DFT results

## Tl–Bi pair (neutral atoms, isolated), lowest-energy electronic solution found, vs. two non-interacting atoms
scalar-relativistic Hartree-Fock results
remark: not checked against measurements
potential energy of interaction with the atoms 1 Å apart: 450.9 eV
potential energy of interaction with the atoms 1.1 Å apart: 289.7 eV

## Mg–Zr pair (neutral atoms, isolated), lowest-energy electronic solution found, vs. two non-interacting atoms
scalar-relativistic CCSD(T) results
remark: not checked against measurements; less sure, as one determinant describes the pair poorly
potential energy of interaction with the atoms 2.4 Å apart: 0.822 eV

## Pb–Bi pair (neutral atoms, isolated), lowest-energy electronic solution found, vs. two non-interacting atoms
scalar-relativistic r2SCAN results
remark: not checked against measurements
potential energy of interaction with the atoms 1 Å apart: 455.7 eV
potential energy of interaction with the atoms 1.1 Å apart: 291.5 eV

## an isolated pair of neutral He and In atoms, lowest electronic state found, relative to the separate atoms
scalar-relativistic LDA results
remark: not checked against measurements
potential energy of interaction with the atoms 0.7 Å apart: 82.10 eV
potential energy of interaction with the atoms 0.8 Å apart: 52.49 eV
potential energy of interaction with the atoms 0.9 Å apart: 33.81 eV
potential energy of interaction with the atoms 1 Å apart: 21.86 eV
potential energy of interaction with the atoms 1.1 Å apart: 14.23 eV
potential energy of interaction with the atoms 1.2 Å apart: 9.355 eV

## Ca–Ru pair (neutral atoms, isolated), lowest-energy electronic solution found, vs. two non-interacting atoms
scalar-relativistic MP2 results
remark: not checked against measurements
potential energy of interaction with the atoms 1.3 Å apart: 22.61 eV

## I–Ta pair (neutral atoms, isolated), lowest-energy electronic solution found, vs. two non-interacting atoms
scalar-relativistic CCSD(T) results
remark: not checked against measurements
potential energy of interaction with the atoms 0.6 Å apart: 2252.3 eV
potential energy of interaction with the atoms 0.7 Å apart: 1287.8 eV
potential energy of interaction with the atoms 0.8 Å apart: 762.0 eV
potential energy of interaction with the atoms 0.9 Å apart: 472.1 eV
potential energy of interaction with the atoms 1 Å apart: 303.5 eV

## H–Os pair (neutral atoms, isolated), lowest-energy electronic solution found, vs. two non-interacting atoms
scalar-relativistic ωB97M-V results
remark: not checked against measurements
potential energy of interaction with the atoms 0.07 Å apart: 8261.3 eV
potential energy of interaction with the atoms 0.1 Å apart: 4704.1 eV
potential energy of interaction with the atoms 0.125 Å apart: 3219.5 eV
potential energy of interaction with the atoms 0.15 Å apart: 2304.0 eV
potential energy of interaction with the atoms 0.2 Å apart: 1279.8 eV
potential energy of interaction with the atoms 0.25 Å apart: 777.5 eV

## Rh–Cd pair (neutral atoms, isolated), lowest-energy electronic solution found, vs. two non-interacting atoms
scalar-relativistic r2SCAN results
remark: not checked against measurements
potential energy of interaction with the atoms 0.8 Å apart: 589.2 eV
potential energy of interaction with the atoms 0.9 Å apart: 360.5 eV
potential energy of interaction with the atoms 1 Å apart: 230.4 eV
potential energy of interaction with the atoms 1.1 Å apart: 149.8 eV
potential energy of interaction with the atoms 1.2 Å apart: 97.96 eV
potential energy of interaction with the atoms 1.3 Å apart: 63.95 eV

## Na–W pair (neutral atoms, isolated), lowest-energy electronic solution found, vs. two non-interacting atoms
scalar-relativistic LDA results
remark: not checked against measurements
potential energy of interaction with the atoms 0.6 Å apart: 639.7 eV
potential energy of interaction with the atoms 0.7 Å apart: 364.9 eV
potential energy of interaction with the atoms 0.8 Å apart: 221.1 eV

## an isolated pair of neutral Al and V atoms, lowest electronic state found, relative to the separate atoms
scalar-relativistic Hartree-Fock results
remark: not checked against measurements
potential energy of interaction with the atoms 0.45 Å apart: 882.5 eV
potential energy of interaction with the atoms 0.5 Å apart: 651.6 eV
potential energy of interaction with the atoms 0.6 Å apart: 385.9 eV
potential energy of interaction with the atoms 0.7 Å apart: 250.6 eV
potential energy of interaction with the atoms 0.8 Å apart: 167.5 eV
potential energy of interaction with the atoms 0.9 Å apart: 108.8 eV

## Cl–Sr pair (neutral atoms, isolated), lowest-energy electronic solution found, vs. two non-interacting atoms
scalar-relativistic CCSD(T) results
remark: not checked against measurements
potential energy of interaction with the atoms 0.7 Å apart: 446.1 eV
potential energy of interaction with the atoms 0.8 Å apart: 294.5 eV
potential energy of interaction with the atoms 0.9 Å apart: 197.5 eV
potential energy of interaction with the atoms 1 Å apart: 131.7 eV
potential energy of interaction with the atoms 1.1 Å apart: 88.30 eV
potential energy of interaction with the atoms 1.2 Å apart: 60.19 eV

## Si–Bi pair (neutral atoms, isolated), lowest-energy electronic solution found, vs. two non-interacting atoms
scalar-relativistic LDA results
remark: not checked against measurements; lacks spin-orbit coupling, which matters here
potential energy of interaction with the atoms 1 Å apart: 141.6 eV
potential energy of interaction with the atoms 1.1 Å apart: 91.63 eV
potential energy of interaction with the atoms 1.2 Å apart: 60.10 eV
potential energy of interaction with the atoms 1.3 Å apart: 39.41 eV
potential energy of interaction with the atoms 1.4 Å apart: 25.39 eV
potential energy of interaction with the atoms 1.5 Å apart: 15.72 eV